Crystal	Case	Functional	Ru 3d5/2 core-electron binding energy (CEBE) from E_F on a scale anchored to one measured line [eV]	Ru 3d5/2 relative binding energy (substrate line set to zero) [eV]	Initial-state contribution to the substrate-referenced ruthenium 3d5/2 binding-energy shift [eV]	Final-state component of the Ru 3d5/2 CLS (referenced to the substrate line) [eV]
bare Ru(0001) slab	surface Ru atom (bonded to 9 Ru, and to O of the adsorbate; level with the adsorbate-free surface's top heavy atom) beside intact adsorbed H2O, at a coverage of 0.99/nm²	r2SCAN ΔSCF on r2SCAN+rVV10 geometries	279.83	-0.17	-0.12	-0.05